DFT results

DFT-PBEsol run on Eu2PBr (10-10) surface [#166], 7.3 Å film finished: WF = 2.78 eV
DFT-r2SCAN run on Sc5NiAg4 [P4/mmm], (110) surface, 9.3 Å film finished: WF = 3.50 eV
DFT-r2SCAN run on Ni4TaP2 (001) surface [#136], 3.5 Å film finished: WF = 4.77 eV
HISS+SOC run on YRh2B2C [I4/mmm], (100) surface, 9.4 Å film finished: WF = 4.24 eV
DFT-r2SCAN run on Mn3Ge [P63/mmc], (0001) surface, 6.2 Å film (remark: doubtful) finished: WF = 4.51 eV
r2SCAN+SOC run on Sc2Ir6B [Fm-3m], (111) surface, 13.8 Å film finished: WF = 5.14 eV
DFT-HSE06 run on SrCa5Zn6 [Cmmm], (100) surface, 7.8 Å film finished: WF = 3.10 eV
DFT-PBEsol run on ZnAgHf, (10-10) thin film, about 13 Å thick (on the ordered crystal's own axes) finished: WF = 4.22 eV
DFT-r2SCAN run on Mo3Ta2S10, neutral antisite S on the Mo sublattice (site 3 of 3) in a sheet, 30-atom cell finished: WF = 5.87 eV
DFT-r2SCAN run on SnSc3O (100) surface [#127], 6.2 Å film finished: WF = 2.67 eV
rVV10 run on SbSe2 [#164], 2D form, 5 layers finished: WF = 5.61 eV
DFT-r2SCAN run on InZr2Mg (100) surface [#139], 8.7 Å film finished: WF = 3.83 eV
TM run on marcasite-type ruthenium dinitride (100) surface, 6.1 Å film finished: WF = 4.73 eV
DFT-r2SCAN run on Hf2O (001) surface [#58], 7.9 Å film finished: WF = 3.35 eV
DFT (LDA) run on PdZr2Si2 (100) surface [#71], 3.8 Å film finished: WF = 3.76 eV
DFT-HSE06 run on PtCo2W (100) surface [#119], 7.3 Å film finished: WF = 4.75 eV
DFT-PBEsol run on ZnVO3 [Pnma], (100) surface, 10.2 Å film finished: WF = 4.44 eV
DFT-PBEsol run on Al4Co5Fe, (110) thin film, about 8 Å thick, with Sn for the outermost Al finished: WF = 4.40 eV
MS-PBEl run on Y4ZnAl, (101) film, about 10 Å thick finished: WF = 2.79 eV
DFT-HSE06 run on Fe2PtNi [R-3m], (11-20) surface, 5.2 Å film finished: WF = 4.31 eV
DFT-r2SCAN run on ZnPdIrCa2 (100) surface [#44], 6.2 Å film finished: WF = 3.49 eV
DFT-PBEsol run on Al4Y5La (101) surface [#123], 10.5 Å film finished: WF = 3.52 eV
BEEF-vdW run on Ga2PdRu (110) surface [#225], 6.4 Å film finished: WF = 4.94 eV
DFT-r2SCAN run on MoTi4 (010) surface [#11], 6.5 Å film finished: WF = 4.35 eV
v2-sregTM run on Cd2Au4Ca (100) surface [#139], 3.5 Å film finished: WF = 4.84 eV
DFT-r2SCAN run on Ga3Co4V (100) surface [#139], 8.0 Å film (remark: doubtful) finished: WF = 4.70 eV
DFT-HSE06 run on Sc5ZrIn4 [P4/mmm], (110) surface, 4.6 Å film finished: WF = 3.68 eV
DFT-HSE06 run on TaHf5C6, (010) thin film, about 15 Å thick ({110} on the underlying cubic axes), with Si for the outermost C finished: WF = 4.88 eV
mTASK run on Cu2Ti (10-10) surface [#191], 14.5 Å film finished: WF = 4.45 eV
DFT-HSE06 run on YLa2Mg (100) surface [#12], 7.8 Å film finished: WF = 3.05 eV
r2SCAN+D3(BJ) run on Ti4N3 (100) surface [#139], 6.3 Å film finished: WF = 2.88 eV
DFT-PBEsol run on Ag3Zr2 (110) surface [#139], 4.7 Å film finished: WF = 4.07 eV